Calculated properties

Crystal & Symmetry & System & Theory & Volume [Å³ per atom] \\
\hline
Nb$_{2}$Sn$_{2}$S$_{7}$Se & P3m1, trigonal & - & r2SCAN+rVV10 & 21.6 \\
CBr$_{4}$N$_{2}$S$_{3}$ & Pna2$_{1}$, orthorhombic & 3 GPa & optB88-vdW & 20.8 \\